First-principles data

formula  symmetry  system  functional  theoretical bandgap energy [eV]  experiment
Pt2Ta3ZrGe4  No. 1  -  hybrid DFT (HSE06)  0.0  -
4H-ZnS  -  applied [0001]–[1-100] shear of +1.8%  hybrid DFT (HSE06)  3.3  unstrained ZnS (4H, P63mc): band gap = 3.85 eV
VMo2Se2Te4  No. 156  (0001)-plane biaxial strain: +1%  vdW-DF2  0.0  -
Ni5Fe3  No. 166  (0001)-plane biaxial strain: +0.8%  DFT (r2SCAN)  0.0  -